DFT results

Q: What does LAK on r2SCAN geometries give for an O atom (bonded to 2 Ga and 1 Zn; 2.97 Å from the defect) at an O vacancy holding one H (charge +1; as H on metal; the missing O was bonded to 2 In, 1 Ga and 1 Zn; nearest metals In at 2.0 Å, Zn at 2.1 Å, Ga at 2.2 Å, In at 2.8 Å and Zn at 3.2 Å) in amorphous InGaZnO4 (remark: such values missed their lab check; a learned potential made the glass)?
A: The electric quadrupole coupling constant C_Q of the O-17 nucleus is 3.53 MHz.